Within r2SCAN+rVV10, the (10-10) face of Pd6Ge2As [P-62m] (film 5.9 angstroms in thickness) is found to have a N(E) within ~0.2 eV of E_F of 0.401 states/eV per atom.